First-principles data

Compound, Space group, Case, Functional, Remark, Result, experiment
Ta2CuZn3, P63/mmc, (10-12) surface, DFT-r2SCAN, -, vacuum work function 4.26 eV, -
Sr(ClO₃)₂, P2₁, -, DFT-r2SCAN, without LO-TO splitting, highest-frequency Γ mode without LO–TO splitting 1015 1/cm, -
ordered Zr₀.₇₅Ti₀.₂₅Ta₄N₆, C2/m, (001) slab, DFT-r2SCAN, -, γ_surf 2.32 J/m2, -
CdZnTeS, P3m1, temperature: 300, Boltzmann equation in r2SCAN, -, "r2SCAN direction-averaged lattice thermal conductivity κL at 300 K 10.6 W/mK; minimum over directions of the lattice thermal conductivity κl at 300 K from r2SCAN Boltzmann transport 9.04 W/mK; lattice thermal conductivity anisotropy ratio κ_max/κ_min at 300 K (BTE, r2SCAN) 1.26; average frequency-normalised phonon linewidth at 300 K (Boltzmann transport, r2SCAN) 1.08 %; coherence fraction κC/(κP + κC) at 300 K from r2SCAN BTE calculations 0.32 %", -
RuPtAl₂, P4/mmm, -, "Ziman's formula (on r2SCAN's electron-phonon coupling, with PBEsol's spin-orbit correction)", -, "relative increase in electron-phonon resistivity with temperature at 300 K in r²SCAN (spin-orbit correction included, if any) 0.356 % per K", -
half-Heusler TiCoSb, -, -, strained cells' stresses (r2SCAN), -, longitudinal elastic constant supplied to AMSET 267 GPa, -
AgZn₂AlO₄, I4̄2m, -, DFT-r2SCAN, -, enthalpy of formation -1.82 eV/atom, -
Sb₂O₃, Fd3̄m, -, DFT-r2SCAN, -, density ρ 5.37 g/cm3; crystal binding energy relative to isolated atoms 4.13 eV/atom, "density 5.5837 g/cm³ (senarmontite, cubic, 299 K, X-ray density); Sb2O3 (phase not stated): cohesive energy 4.14 eV per atom (heats of formation)"